Simulation summary

| Crystal | Space group | System | Method | Remark | Result |
|---|---|---|---|---|---|
| HfRu2In | P4/mmm | neutral Hf vacancy, 32-atom cell | DFT (r2SCAN) | - | average outward relaxation of the first-neighbor shell around the defect 0.008 Å; largest atomic shift in the host crystal 0.068 Å |
| Al2Mn2V3 | R-3m, no. 166 | neutral missing vanadium atom (4-fold site), supercell of 28 atoms | DFT (r2SCAN) | doubtful: the result may have an error that comes from the set-up or the analysis | average outward relaxation of the first-neighbor shell around the defect -0.107 Å |
| EuKSiS4 | P21/m, no. 11 | neutral missing Si atom, supercell of 28 atoms | DFT (PBEsol) | - | average outward relaxation of the first-neighbor shell around the defect -0.411 Å; largest atomic shift in the host crystal 1.032 Å |
| AlGaBN3 | Cc, no. 9 | neutral Al-on-N antisite (site 1 of 3), supercell of 36 atoms | hybrid DFT (HSE06) | - | average outward relaxation of the first-neighbor shell around the defect 0.211 Å; largest atomic shift in the host crystal 0.446 Å |